Computed values

amorphous In-Ga-Zn oxide (In:Ga:Zn = 1:3:2), 14 non-hydroxyl O atoms (those within 4 Å of the defect) at interstitial H (charge +1; as a hydroxyl; nearest metals Zn at 2.3 Å, In at 2.6 Å, Ga at 2.8 Å, Zn at 2.9 Å and Ga at 2.9 Å); r2SCAN (remark: not checked against measurements; a learned potential made the glass; includes a lasting rearrangement of the glass; without the cell's charged background, about 0.2 eV higher per unit of positive charge); mean O 1s ΔBE (initial state, same atoms, defective minus defect-free): -0.08 eV